- In<sub>15</sub>MoTe<sub>8</sub>S<sub>16</sub> (No. 8): HSEsol (remark: the magnetic order is undecided) largest atomic moment 1.76 μB, magnetisation 0.03 T, lead of parallel spins over the best other order 0.0 meV per magnetic atom
- SrCaAl<sub>2</sub>Si<sub>2</sub>N<sub>6</sub> (No. 1): HSE06 hybrid DFT theoretical least direct gap 4.63 eV, theoretical band gap with spin-orbit coupling 4.63 eV